α-cristobalite SiO2(101) with 4.9 single silanols per nm², adsorbed product of the step O-H* + SiH(NMe2)3 → O-SiH(NMe2)2* + HNMe2, coverage 0.61 per nm²
functional: r2SCAN on r2SCAN+rVV10 geometries
remark: the product may have lower forms
adsorbate-induced vacuum level shift relative to the adsorbate-free surface: -0.60 eV

H–Si(100)(2×1) with one Si–H bond per dimer atom, reacted F2 (split into 2 × F (on Si)), coverage 0.85 × 10¹⁴ cm⁻²
functional: r2SCAN on r2SCAN+rVV10 geometries
remark: other products may be lower
adsorbate-induced vacuum level shift relative to the adsorbate-free surface: 0.22 eV